| Formula | Space group | Case | Method | Remark | Result |
|---|---|---|---|---|---|
| SrAu$_{4}$ZnIn | - | thin film exposing the (100) face, t ≈ 7 Å, outermost Au atoms replaced with Ag | GAM | - | density of states N(E) averaged over approximately E$_{F}$ ± 0.2 eV 0.387 states/eV per atom |
| tetragonal VSnO$_{4}$ | I4$_{1}$md | (100) surface, 9.8 Å slab | hybrid DFT (HSE06) | - | density of states N(E) averaged over approximately E$_{F}$ ± 0.2 eV 0.114 states/eV per atom; spin polarization near the Fermi level 100 %; largest single-site spin moment (m$_{max}$) 1.573 Bohr magnetons |
| orthorhombic Y$_{2}$Rh$_{2}$Zn | Immm | (100) surface, 10.2 Å slab | DFT (r2SCAN) | doubtful | density of states N(E) averaged over approximately E$_{F}$ ± 0.2 eV 0.509 states/eV per atom |
| YTaN2 | R-3m | - | BLYP | - | density of states N(E) averaged over approximately E$_{F}$ ± 0.2 eV 0.342 states/eV per atom; mean carrier speed at the Fermi energy 6.164 10⁵ m/s |
| Mn3Sn | P63/mmc | (0001) surface, 4.2 Å film | DFT (LDA) | - | density of states N(E) averaged over approximately E$_{F}$ ± 0.2 eV 1.624 states/eV per atom; spin polarization near the Fermi level 1.24 %; largest single-site spin moment (m$_{max}$) 2.338 Bohr magnetons |
| Co$_{2}$Pt | - | thin film exposing the (001) face, t ≈ 11 Å, outermost Co atoms replaced with Ni | HISS | doubtful: the cells may be in different spin or electronic states, so their differences needn't come from the stated change | density of states N(E) averaged over approximately E$_{F}$ ± 0.2 eV 0.315 states/eV per atom; spin polarization near the Fermi level -33.36 %; largest single-site spin moment (m$_{max}$) 2.343 Bohr magnetons |
| monoclinic Y$_{6}$SbTe$_{3}$S$_{2}$ | C2/m | (010) surface, 12.3 Å slab | r2SCAN+rVV10 | - | density of states N(E) averaged over approximately E$_{F}$ ± 0.2 eV 0.502 states/eV per atom |
| tetragonal SrPdZnGe$_{2}$ | I$\bar{4}$m2 | (100) surface, 6.4 Å slab | DFT (LDA) | doubtful | density of states N(E) averaged over approximately E$_{F}$ ± 0.2 eV 0.511 states/eV per atom |
| rhombohedral ordered Ga$_{0.4}$Al$_{0.6}$ | R$\bar{3}$m | (10$\bar{1}$1) surface, 10.0 Å slab | HISS | - | density of states N(E) averaged over approximately E$_{F}$ ± 0.2 eV 0.341 states/eV per atom |
| tetragonal Ba$_{4}$CaAg | P4/mmm | - | DFT (r2SCAN) | - | density of states N(E) averaged over approximately E$_{F}$ ± 0.2 eV 1.227 states/eV per atom |
| Co3Ni2Ag | P-6m2 | (11-20) surface, 5.1 Å film | DFT (r2SCAN) | - | density of states N(E) averaged over approximately E$_{F}$ ± 0.2 eV 0.764 states/eV per atom; spin polarization near the Fermi level -56.91 %; largest single-site spin moment (m$_{max}$) 2.123 Bohr magnetons |
| orthorhombic BaIrIn$_{2}$ | Cmcm | - | BEEF-vdW | - | density of states N(E) averaged over approximately E$_{F}$ ± 0.2 eV 0.523 states/eV per atom |